DFT results

hexagonal Nd3WO9B (space group P63, No. 173)
functional: r²SCAN
energy separation ΔE to the next valence band: 0.00 eV

W6Fe6C (space group Fd-3m)
functional: r²SCAN
magnetic moment per atom: 1.08 μB/atom

Y4In3Ga (space group P4/mmm)
functional: r²SCAN
atomic volume: 25.5 Å³ per atom

cubic tungsten nickel carbide (W4Ni2C) (space group Fd-3m, No. 227)
functional: r²SCAN
ε2^inter(0.5 eV): 55
ε2^inter(0.75 eV): 46
ε2^inter(1 eV): 41
ε2^inter(1.25 eV): 34
ε2^inter(1.5 eV): 32
ε2^inter(2 eV): 28

tetragonal Zr5Ti4Ir4 intermetallic (space group I4/m, No. 87)
functional: r²SCAN
E_form: -0.70 eV per atom

tetragonal lanthanum sulfide (La10S19) (space group P42/n, No. 86)
functional: r²SCAN
density of states effective mass for electrons: 0.48 m0
NC (300 K): 8.2e+18 cm⁻³
splitting between the lowest and second-lowest conduction bands: 0.22 eV
hole effective mass: 2.1 m0
m*_DOS,h: 3.7 m0
Nv at room temperature: 1.8e+20 cm⁻³

triclinic URb2Si4O12 (space group P-1, No. 2)
functional: r2SCAN shifted to the HSE06 gap
energy at which direct absorption first reaches 1 per micrometre: 5.42 eV
calculated absorption onset relative to the band gap: 0.58 eV
energy at which direct absorption first reaches 10 per micrometre: 5.57 eV
direct optical absorption coefficient α at λ = 589 nm: 0.00 per μm
ideal PCE at 0.5 μm absorber thickness (direct transitions only): 0.0 %

YGaF6 (space group C2/m)
functional: r2SCAN+rVV10
remark: elastically unstable
second-order elastic constant C11: 193 GPa
second-order elastic constant C12: 2.3 GPa
second-order elastic constant C13: 111 GPa
second-order elastic constant C22: 62.7 GPa
second-order elastic constant C23: -2.5 GPa
second-order elastic constant C33: 148 GPa

monoclinic RbBeCmF6 (space group P21/m, No. 11)
functional: r²SCAN
NN Be–F separation: 1.54 Å
Cm–F nearest-neighbor distance: 2.35 Å
NN Rb–F separation: 2.85 Å

orthorhombic CuSbOTe (space group Pbcm, No. 57)
functional: r²SCAN
3d orbital population per Cu atom (occupied states): 9.8
occupied Cu 3d band centre relative to EF: -2.74 eV
5s orbital population per Sb atom (occupied states): 1.7
occupied Sb 5s band centre relative to EF: -8.76 eV
5p orbital population per Sb atom (occupied states): 1.8
occupied Sb 5p band centre relative to EF: -5.17 eV

monoclinic CoKBr2F (space group P21/m, No. 11)
functional: r2SCAN+U+rVV10
effective mass of electrons: 29.00 m0

tetragonal Mg2NiPd9 intermetallic (space group P4/mmm, No. 123)
functional: r²SCAN
average Bader charge of Mg: 1.62 e
average Bader charge of Ni: 0.38 e
average Bader charge of Pd: -0.40 e

monoclinic lithium barium aluminum oxide (LiBa2AlO4) (space group P21/m, No. 11)
functional: r²SCAN
EFG tensor eigenvalue Vzz for Li: 0.49 ×10²¹ V/m²
asymmetry parameter η of the Li EFG tensor: 0.02
Li quadrupolar coupling constant CQ (absolute value): 0.470 MHz
highest-frequency Li NQR line: 0.235 MHz
EFG tensor eigenvalue Vzz for Al: -0.84 ×10²¹ V/m²
asymmetry parameter η of the Al EFG tensor: 0.39

orthorhombic calcium yttrium sulfide (CaY2S4) (space group Pnma, No. 62)
functional: r²SCAN
pressure coefficient of the band gap dE_g/dP: -46.0 meV/GPa
calculated change in band gap per unit volumetric strain: 3.05 eV
calculated aV (lowest direct gap): 3.05 eV
bulk modulus of elasticity: 66.3 GPa

orthorhombic Ag3Ga2 intermetallic (space group Pnma, No. 62)
functional: r²SCAN
atomic volume: 17.6 Å³ per atom

Rb2NaVBr6 (space group Fm-3m)
functional: r2SCAN+U+rVV10
E_form: -1.59 eV per atom

tetragonal calcium palladium arsenide (CaPd2As2) (space group I4/mmm, No. 139)
functional: r²SCAN
DOS(EF): 0.35 per eV per atom

triclinic C12H22B12Cl12N4 (space group P-1, No. 2)
functional: r2SCAN+rVV10
effective mass of electrons: 1.10 m0

orthorhombic Ti6TaIn5 intermetallic (space group Cmmm, No. 65)
functional: r²SCAN
calculated band gap: 0.00 eV

TiSiTe6 (space group C2/m)
functional: r2SCAN+rVV10 shifted to the HSE06 gap
calculated absorption onset relative to the band gap: 0.20 eV
energy at which direct absorption first reaches 10 per micrometre: 0.97 eV
direct optical absorption coefficient α at λ = 589 nm: 56 per μm
ideal PCE at 0.5 μm absorber thickness (direct transitions only): 15.3 %

C13H12ClCuN9S (space group Cmc21)
functional: HSE
largest sphere-integrated Cu moment magnitude: 0.76 μB

hexagonal niobium copper indium carbide (Nb4CuInC2) (space group P-6m2, No. 187)
functional: r²SCAN
shear modulus: 97.6 GPa
Young modulus: 248 GPa
transverse contraction ratio: 0.27
ρ: 8.03 g/cm³
bulk modulus of elasticity: 182 GPa
elastic anisotropy index Aᵁ: 0.03

monoclinic sodium protactinium uranium selenide (Na2Pa2USe6) (space group C2/m, No. 12)
functional: r2SCAN+rVV10
4p orbital population per Se atom (occupied states): 4.5
band center ε_4p − E_VBM of occupied Se states: -3.58 eV

orthorhombic silver zirconium tin sulfide (AgZrSnS4) (space group Imma, No. 74)
functional: r²SCAN
DOS at the Fermi level (SOC included): 0.31 per eV per atom